Computed values

DFT-r2SCAN predicts that Ca<sub>2</sub>S<sub>4</sub>Sn (space group Cmmm) has a shear modulus μ of 30 GPa and an elastic modulus of 74 GPa. DFT-r2SCAN predicts that Al<sub>8</sub>As<sub>7</sub>Sb (space group F-43m) has a shear modulus μ of 43 GPa and an elastic modulus of 107 GPa. DFT-PBEsol gives CaGe<sub>6</sub>Rh<sub>4</sub> (space group I-42m) a shear modulus μ of 65 GPa and an elastic modulus of 168 GPa. r²SCAN+rVV10 predicts that NiO<sub>48</sub>Ru<sub>11</sub> (space group P1) has a shear modulus μ of 11 GPa and an elastic modulus of 27 GPa. r²SCAN+rVV10 gives Ca<sub>4</sub>Cd<sub>3</sub>Pb (space group I4/mmm) a shear modulus μ of 27 GPa and an elastic modulus of 65 GPa. r²SCAN+rVV10 predicts that Ag<sub>2</sub>CdSeSiTe<sub>3</sub> (space group Cm) has a shear modulus μ of 14 GPa and an elastic modulus of 38 GPa. r²SCAN+rVV10 predicts that AgNa<sub>2</sub>P (space group Cmcm) has a shear modulus μ of 21 GPa and an elastic modulus of 52 GPa. DFT-r2SCAN predicts that Al<sub>6</sub>Co<sub>5</sub>Mn (space group Cmmm) has a shear modulus μ of 100 GPa and an elastic modulus of 248 GPa. DFT-r2SCAN predicts that Ag<sub>7</sub>Li<sub>3</sub>Sn<sub>2</sub> (space group Fmmm) has a shear modulus μ of 25 GPa and an elastic modulus of 68 GPa. DFT-r2SCAN predicts that CaHgNi<sub>2</sub> (space group Pmma) has a shear modulus μ of 40 GPa and an elastic modulus of 102 GPa. DFT (LDA) gives Y31NbAg32 (space group Im-3m) a shear modulus μ of 31 GPa and an elastic modulus of 82 GPa. DFT-r2SCAN gives Mg3Ir5B2 (space group Pbam) a shear modulus μ of 90 GPa and an elastic modulus of 228 GPa.